First-principles data

Formula & Space group & Case & Functional & Remark & Result \\
\hline
C4MoZr3 & No. 166 & - & DFT (r2SCAN) & - & density 7.062 g/cm³; mean distance to the nearest neighbour 2.295 Å; lattice constant a 3.265 Å; lattice constant c 31.92 Å; mean distance from the Zr site to its 6 nearest neighbours 2.333 Å \\
Al4MnPd2 & No. 166 & - & PET-OMat-S (machine-learned potential) & - & volume 15 Å³ per atom \\
anti-rutile NTi2 & - & - & rSCAN & - & theoretical band gap 0.0 eV \\
Co3Sb & No. 221 & - & DFT (r2SCAN) & - & bulk modulus 221 GPa \\
MgCoSn & P4/nmm & - & PET-OMat-S (machine-learned potential) & - & volume 18 Å³ per atom \\
ZnMoCl6 & R-3 & - & DFT (r2SCAN) & - & volume 22 Å³ per atom \\
LiS2TlZn & No. 119 & - & SCAN+rVV10 & - & hole mass (harmonic mean over directions) 0.464 m_e \\
Mo4NiPt2Ru & No. 38 & - & MACE-MPA-0 (machine-learned potential) & - & bulk modulus 257 GPa \\
BaRh3Zn2 & No. 191 & - & r²SCAN+SOC & doubtful: the average over energy may be far from the value at the Fermi level itself, and can even change the other way & density of states within about 0.2 eV of the Fermi level 0.943 states/eV per atom \\
Al2B6Cr6Ga & No. 12 & under biaxial strain of +1% in the (100) plane & OFR2 & - & density of states within about 0.4 eV of the Fermi level 0.634 states/eV per atom \\
AuC2PTa4 & No. 187 & - & DFT (r2SCAN) & - & density 14.30 g/cm³; mean distance to the nearest neighbour 2.322 Å; lattice constant a 3.239 Å; lattice constant c 12.47 Å; mean distance from the P site to its 6 nearest neighbours 2.542 Å \\
Ga2Sc3N5 & C2/m & +2% biaxial strain in the (010) plane & DFT (r2SCAN) & - & volume 11 Å³ per atom \\
Cd2PbSSe2 & No. 44 & - & vdW-DF2 & - & volume 34 Å³ per atom \\
CrCu5 & Cmmm & - & DFT (PBEsol) & - & density of states within about 0.2 eV of the Fermi level 0.490 states/eV per atom; spin polarisation near the Fermi level 4.85 %; largest spin moment on one atom 3.129 μB; orbital moment of the most magnetic element -0.015 μB \\
MnFeCo6 & Cmmm & - & DFT (r2SCAN) & - & density of states within about 0.4 eV of the Fermi level 0.752 states/eV per atom; spin polarisation near the Fermi level -64.62 %; largest spin moment on one atom 3.567 μB \\
C6H16CoN10O8 & No. 2 & under biaxial strain of +1.2% in the (001) plane & optPBE-vdW & - & net magnetic moment 0.1 μB per atom \\